| compound | symmetry | system | method | remark | result |
|---|---|---|---|---|---|
| MoAl5 | P6322 | Sb substituting for Al (site 1 of 3), 1 in 30 | PBEsol | - | lattice parameter along the a axis 4.913 Å; unit-cell parameter c 8.847 Å; ⟨dNN⟩ (dopant site, 12-fold coordination) 2.862 Å; volume change per atom 1.682 % |
| SbAs2Se6 | No. 15 | Sn incorporated on the As sublattice, on 1 of 8 sublattice sites | r2SCAN | doubtful: the cells may differ in a second way, such as a distortion that only some of them made, so their differences needn't come from the stated change | near-Fermi-level density of states (DOS, window half-width ≈ 0.4 eV) 0.293 states/eV per atom |
| BeZn3Te4 | No. 215 | Sb incorporated on the Te sublattice, on 1 of 16 sublattice sites | PBEsol | doubtful | ΔE_sub 1.46 eV |
| Ag2CrBr6 | No. 148 | - | rev-vdW-DF2 | doubtful: the smearing may have much effect on the result | net magnetization 0.23 μ_B/atom |
| ordered GeS0.4Se0.4Te0.2(010) surface | No. 8 | 5.9 Å thick | HISS+SOC | - | calculated band-gap energy 0.96 eV |
| ordered Cd0.6Hg0.4Se0.4Te0.6 | No. 8 | Bi incorporated on the Te sublattice (next to 4 Cd), on 1 of 9 sublattice sites | PBEsol | - | calculated electronic gap between occupied and empty levels 0.000 eV |
| CaRhSb2(11-20) surface | No. 160 | 6.4 Å thick | mBEEF | - | workfunction 3.95 eV |
| LaPdHg(10-10) surface | No. 189 | 13.4 Å thick | rev-vdW-DF2 | - | near-Fermi-level density of states (DOS, window half-width ≈ 0.2 eV) 0.763 states/eV per atom |
| Ti2MoPd | Fm-3m | (110) surface, 6.6 Å film | HSE06 | doubtful: it includes the strain energy of another functional's geometry | surface energy σ 2.45 J m⁻² |
| Li3RhH4 | No. 63 | Co incorporated on the Rh sublattice, on 1 of 8 sublattice sites | LDA | doubtful: it includes the strain energy of another functional's geometry | ΔE_sub 1.11 eV |
| YAu6Al | C2/m | - | PBEsol | - | near-Fermi-level density of states (DOS, window half-width ≈ 0.4 eV) 0.312 states/eV per atom |
| ordered GaTe0.5S0.5 | No. 164 | - | r2SCAN+D3(BJ) | - | calculated Eg (direct) 1.131 eV |
| L12 UIr3(111) surface | - | 6.9 Å thick | r2SCAN+SOC | - | near-Fermi-level density of states (DOS, window half-width ≈ 0.2 eV) 1.152 states/eV per atom |
| Mg6AuGa | I4/mmm | (100) surface, 7.4 Å film | r2SCAN | - | nearest-neighbor distance averaged over all atoms 2.885 Å; separation of the film's two opposite outermost atomic planes 5.512 Å; shortest interatomic distance d_min 2.770 Å |
| FeCoPd2P2 | No. 115 | As incorporated on the P sublattice, on 1 of 8 sublattice sites | HSE12s | - | near-Fermi-level density of states (DOS, window half-width ≈ 0.4 eV) 0.336 states/eV per atom |
| TaCo8 | I4/mmm | (101) surface, 9.6 Å film | r2SCAN | - | workfunction 4.49 eV |
| BaCa2Ni3Sn3Ge6 | No. 42 | - | SevenNet-l3i5 (machine-learned potential) | - | cell volume per atom 21.2 A^3/atom |
| Ru2PtCuAl2 | P4/mmm | (110) surface, 6.4 Å film | r2SCAN+rVV10+SOC | - | near-Fermi-level density of states (DOS, window half-width ≈ 0.2 eV) 1.025 states/eV per atom |
| Ti5Ru4Pd | P4/mmm | neutral Ti vacancy (site 2 of 3), 40-atom cell, from the pure elements | MACE-MPA-0 (machine-learned potential) | - | energy of formation 3.22 eV |
| Pt2B(010) surface | No. 70 | 10.7 Å thick | r2SCAN | - | near-Fermi-level density of states (DOS, window half-width ≈ 0.2 eV) 0.350 states/eV per atom |
| Si2GeSn | R-3m | Sb substituting for Si (next to 3 Ge and 1 Sn), 1 in 16 | HSE06 | doubtful: it includes the strain energy of another functional's geometry | ΔE_sub 0.59 eV |
| Al2Cu | P21/m | (010) surface, 5.6 Å film | EAM (force field) | - | surface energy σ 1.40 J m⁻² |
| Co2ZrGe2(100) surface | No. 139 | 7.5 Å thick | HISS+SOC | - | calculated band-gap energy 0.00 eV |
| ordered PbS0.5Te0.5 | No. 160 | - | r2SCAN | - | E_f -0.51 eV per atom |